## lanthanum nickel aluminum germanide (La2NiAl4Ge2) (I4/mmm, #139)
DFT-r2SCAN results
local magnetic moment on La: 0.16 μ_B
local magnetic moment on Ni: 0.03 μ_B